First-principles data

Formula & Symmetry & System & Method & ²⁷Al nuclear quadrupole coupling constant (NQCC) [MHz] & Spin density integrated over the atom's Voronoi cell [electrons] \\
\hline
wurtzite aluminum nitride & P6$_{3}$mc, #186 & complex of an oxygen substitutional on nitrogen and a zirconium substitutional on aluminum (O$_{\mathrm{N}}$–Zr$_{\mathrm{Al}}$), charge -1, spin 1/2, about Cs symmetry, nucleus: Al with 3 N at 1.93 to 1.96 Å, 2.7 Å from the atom with the most spin & r²SCAN on HSE06 geometries & -10.2 & 0.087 \\
alpha-Al2O3 & R-3c & Y on Al's site next to Zn on Al's site, charge 0, spin 1/2, about C1 symmetry, nucleus: Al with 6 O at 1.82 to 1.98 Å, 1.98 Å from the atom with the most spin & DD-PBE0 on HSE06 geometries & -4.27 & -0.007 \\